r²SCAN predicts that Y$_{5}$Pt$_{2}$ in C2/c has a Drude plasma energy ħΩ_p of 1.93 eV, a r.m.s. Fermi speed of 1.93 ×10⁵ m/s, an interconnect figure of merit ρλ of 27.3 ×10⁻¹⁶ Ω m², a minimum unscreened plasma frequency of 1.84 eV, a ħω_p (max) of 2.04 eV and an electrical resistivity times electron mean free path (ρ·λ) for transport along the best axis of 24.3 ×10⁻¹⁶ Ω m². r²SCAN predicts that TiRhIrIn in F-43m has a Drude plasma energy ħΩ_p of 3.11 eV, a r.m.s. Fermi speed of 3.43 ×10⁵ m/s, an interconnect figure of merit ρλ of 18.4 ×10⁻¹⁶ Ω m² and a degree of spin polarization of the current of 52 %.